Computed values

formula  symmetry  theory  result
Nb6Cu5Rh  C2/m  r²SCAN  mean distance from Rh to its 12 nearest neighbours 2.751 Å; mean distance from Cu to its 12 nearest neighbours 2.762 Å
AgRhCu3  P2/m  GGA-PBEsol  mean distance from Rh to its 12 nearest neighbours 2.694 Å; mean distance from Ag to its 12 nearest neighbours 2.702 Å